Computed values

1. CuPt4Nb5 in P4/mmm, neutral missing niobium atom (v_Nb) (site 3 of 3), supercell size: 40 atoms, reference: pure elements: DFT (PBEsol) formation energy 2.6 eV
2. Ru4Li3NaO8 in C2/m: DFT (r2SCAN) density 6.647 g/cm³, mean distance to the nearest neighbour 2.034 Å, lattice constant a 10.04 Å, lattice constant b 5.544 Å, lattice constant c 7.192 Å, β of the conventional cell 134.0 °
3. GaZn2LaGe in Imm2: EV93 density of states within about 0.2 eV of the Fermi level 0.287 states/eV per atom
4. HfTe4 in P4/mcc, (110) surface plane, d_slab = 9.2 Å: r2SCAN+rVV10 theoretical band gap 0.3 eV
5. InGaS2 in C2/c, (010) surface, 11.9 Å film: DFT (r2SCAN) ionization energy 5.8 eV
6. NiAgRb2F6 in Fm-3m, (110) surface plane, d_slab = 5.9 Å: hybrid DFT (HSE06) magnetic moment 0.1 μB per atom
7. Ta2NbMoS8 in Pmm2, neutral S vacancy (next to 2 Nb and 1 Ta), 24-atom cell: r2SCAN+rVV10 density of states within about 0.4 eV of the Fermi level 0.390 states/eV per atom
8. Al5GaSb6 in Pmm2: hybrid DFT (HSE06) theoretical widest gap near the Fermi level 1.550 eV, theoretical gap between filled and empty levels 1.550 eV
9. Tl2TeCl2Br4 in C2/m: r2SCAN+rVV10 formation energy -0.9 eV per atom
10. Fe3RuY2 in P6_3/mmc, zirconium-on-yttrium substitution (Zr_Y), dopant: Zr, 25%: DFT (r2SCAN) density of states within about 0.4 eV of the Fermi level 0.646 states/eV per atom, spin polarisation near the Fermi level -35.81 %, net spin moment of the cell 13.11 μB, largest spin moment on one atom 2.772 μB
11. alpha-quartz GeO2 in P3121, Mn substituting for Ge, 1 in 9: r2SCAN+rVV10 net spin moment of the cell 3 μB, largest spin moment on one atom 2.428 μB
12. Mg2HgZnS4 in I-42m, Sb substituting for Zn, 1 in 5: HLE16 theoretical widest gap near the Fermi level 1.632 eV, theoretical gap between filled and empty levels 0.094 eV
13. Al5InP2As4 in Pm, neutral missing arsenic atom (v_As) (site 2 of 4), periodic cell with 24 atoms: DFT (r2SCAN) mean outward shift of the defect site's first shell of neighbours -0.183 Å, largest shift of a host atom 0.474 Å
14. V8Au in I4/mmm, (100) surface, 13.3 Å film: DFT (r2SCAN) (remark: doubtful: a missing or small moment may come from starting with too little spin, or none) density of states within about 0.2 eV of the Fermi level 1.196 states/eV per atom
15. AlGa2PAs2 in Imm2, (010) surface plane, d_slab = 11.9 Å: DFT-LDA ionization energy 5.3 eV
16. RhNbAs2 in Pnma: MACE-MPA-0 (machine-learned potential) shear modulus (Hill average) 67.73 GPa, Young's modulus (Hill average) 176.4 GPa, Poisson's ratio (Hill average) 0.303, longitudinal speed of sound in a polycrystal 5.208 km/s, transverse speed of sound in a polycrystal 2.771 km/s, elastic Debye temperature 363.8 K